First-principles data

Cu2CoAl2 (#139); DFT-HSE06; volume per atom: 13.4 Å³ per atom
Sr2AuAsO6 (#12), +0.75% (010) biaxial strain; DFT-PBEsol (remark: doubtful); electron effective mass: 3.60 mₑ